Compound	Space group	Case	Method	Remark	Result
gaseous ReO3	-	name: rhenium trioxide	binary-encounter-Bethe (BEB) theory on Hartree-Fock orbitals with an ωB97M-V threshold	not checked against measurements; its ionization threshold is unsure; Hartree-Fock's electronic state may differ from DFT's	σ_ion (total, electron impact, 100 eV) 7.22 Å²; σ_ion (total, electron impact, 200 eV) 6.37 Å²; σ_ion (total, electron impact, 500 eV) 4.07 Å²; σ_ion (total, electron impact, 1000 eV) 2.56 Å²
tetragonal Os2Al3	I4/mmm	V(Os) center	RPBE + dilute-defect thermodynamics	not checked against measurements	low-temperature effective formation energy at exact stoichiometry 1.64 eV
a C dangling bond (backed by three C, a C on a Si site of the top layer) near the interface of SiO2 on the polar faces of 4H-SiC (model 4)	-	0.9 Å into the 4H-SiC from interface 1, the Si face, (0001), of 4H-SiC against SiO2, total charge 0, reaction: C• + H2S → C-SH + H	LC-ωPBE + transition-state theory with a kT/h prefactor	one path at one site in one model; the released atom ends up bonded, not free; not checked against measurements	lg(kf/s⁻¹), ZPE-corrected, at 125 °C 3.1; lg(kf/s⁻¹), ZPE-corrected, at 400 °C 7.3; base-10 logarithm of the reverse rate constant (s⁻¹) including zero-point energy at 125 °C -17.2; base-10 logarithm of the reverse rate constant (s⁻¹) including zero-point energy at 400 °C -4.7
an isolated pair of neutral Pd and In atoms	-	lowest electronic state found, the interaction energy over the bare nuclei's repulsion	scalar-relativistic r²SCAN	not checked against measurements	screening function at r = 0.8 Å 0.0153; screening function at r = 0.9 Å 0.0107; screening function at r = 1 Å 0.00768; screening function at r = 1.1 Å 0.00549; screening function at r = 1.2 Å 0.00392; screening function at r = 1.3 Å 0.00275
fcc Cu(111) with 7.9 H atoms per nm², deposited at random and annealed	-	mean of 2 samples, 89 Å² surface cell	PBEsol + Boltzmann transport	the same calculation in r2SCAN missed its lab check	diffuse scattering fraction 1 - p (0 for specular scattering) 0.908; (ρ − ρ_bulk)·d per surface of a thick film 10.49 μΩ cm nm
HfO2 in the tetragonal P42/nmc structure with Ca replacing 6.25% of the cations, charge-balanced by vacancies on 3.12% of the O sites	-	fully relaxed, single Hf30Ca2O62 SQS	HSE06	the same calculation in r2SCAN+rVV10 missed its lab check; the tetragonal cell is distorted, and is tetragonal only on average	tr(ε^S)/3 (static, relative) 30.1; lowest principal static dielectric constant at constant strain 25.6; middle eigenvalue of the static dielectric tensor at fixed strain 28.2; largest principal static dielectric constant at fixed strain 36.4
P21/c ZrO2 with 6.25% of the cations replaced by Y and 6.25% by Ta	-	epitaxially strained to the (001) plane of the polar phase at +2% biaxial strain, in its own lowest-energy orientation, single Zr28Y2Ta2O64 SQS	GGA-PBEsol	not checked against measurements	theoretical band-gap energy (counting any defect levels) 3.51 eV
amorphous ternary oxide containing indium and gallium in a mole ratio of 1 to 1	-	In atom (bonded to 5 O at 2.05 to 2.19 Å) (the lower in coupling of 2 such), defect-free quenched configuration #3	r²SCAN with semicore states	such values missed their lab check, which had only other elements; a learned potential made the glass	¹¹⁵In NMR quadrupolar coupling parameter C_Q -218 MHz